When holes in triclinic Nb2MoO8 (P1) is calculated with HSE06+SOC, the Seebeck coefficient at 600 K and a carrier concentration of 1e+18 cm⁻³ is 739 uV/K, the Seebeck coefficient at 600 K and a carrier concentration of 1e+19 cm⁻³ is 541 uV/K, the Seebeck coefficient at 600 K and a carrier concentration of 1e+20 cm⁻³ is 344 uV/K and the Seebeck coefficient at 600 K and a carrier concentration of 1e+21 cm⁻³ is 157 uV/K.
We ran DFT-r2SCAN on tetragonal Sr6(BP4O16)(PO4) (I-4c2) and found that its per-axis rms displacement of Sr atoms from equilibrium at 0 K is 0.042 Å, its per-axis rms displacement of B atoms from equilibrium at 0 K is 0.050 Å, its per-axis rms displacement of P atoms from equilibrium at 0 K is 0.042 Å and its per-axis rms displacement of O atoms from equilibrium at 0 K is 0.063 Å.
When CB electrons in tetragonal CaRh2Ge2 (I4/mmm) is calculated with HSE06+SOC, the Seebeck coefficient at 600 K and a carrier concentration of 1e+18 cm⁻³ is 1 uV/K, the Seebeck coefficient at 600 K and a carrier concentration of 1e+19 cm⁻³ is 1 uV/K, the Seebeck coefficient at 600 K and a carrier concentration of 1e+20 cm⁻³ is 1 uV/K and the Seebeck coefficient at 600 K and a carrier concentration of 1e+21 cm⁻³ is 1 uV/K.
We ran DFT-r2SCAN on monoclinic Ba(BrO3)2 (C2/c) (at T = 300 K) and found that its κL along a is 1.4 W/(m K), its b-direction phonon thermal conductivity kph is 0.83 W/(m K) and its LTC along the c-axis is 1.3 W/(m K).
We ran r²SCAN+SOC on BaCaPb (Pnma) (remark: The undoped crystal's own electrons and holes change the coefficient by 10 μV/K or more up to 10¹⁹ per cm³ at 600 K and up to 10²⁰ at 900 K, and the second set's often at heavier doping and lower temperature too. Those values, of which some even have their sign reversed, hang on the gap, and on giving electrons and holes the same relaxation time. r2SCAN usually makes a gap too narrow. HSE06 gives these bands a gap of 0.38 eV) and found that its S (undoped, 300 K) is -200 uV/K, its S (undoped, 600 K) is -129 uV/K and its S (undoped, 900 K) is -99 uV/K.
When orthorhombic Pb2Sb2O7 (Ima2) is calculated with DFT-r2SCAN (remark: signs depend on the cell's orientation), the piezoelectric stress coefficient e15 is 0.35 C/m², the piezoelectric stress coefficient e24 is 0.22 C/m², the piezoelectric stress coefficient e31 is 0.27 C/m², the piezoelectric stress coefficient e32 is 0.37 C/m² and the piezoelectric stress coefficient e33 is 0.09 C/m².
We ran r²SCAN+SOC on holes in rhombohedral KIn3Cr2O8(OH)6 (R-3m) and found that its Seebeck coefficient at 600 K and a carrier concentration of 1e+18 cm⁻³ is 652 uV/K, its Seebeck coefficient at 600 K and a carrier concentration of 1e+19 cm⁻³ is 454 uV/K, its Seebeck coefficient at 600 K and a carrier concentration of 1e+20 cm⁻³ is 257 uV/K and its Seebeck coefficient at 600 K and a carrier concentration of 1e+21 cm⁻³ is 84 uV/K.
When monoclinic KCuGaF6 (P2_1/c) (at T = 300 K) is calculated with DFT-r2SCAN, the κL ∥ a (within one 100 nm grain) is 1.3 W/(m K), the lattice thermal conductivity κL of an individual 100 nm crystallite along the b axis is 0.97 W/(m K) and the lattice contribution to the thermal conductivity along c within one grain of size 100 nm is 0.99 W/(m K).